Crystal & Space group & Case & Theory & Maximum distance from Ba to its first-shell neighbors [angstrom] & out-of-plane strain normal to (001) [%] \\
\hline
ordered BaTeSe$_{0.5}$S$_{0.5}$ & P1 & -1.2% biaxial strain in the (001) plane & HSE & 3.664 & 1.179 \\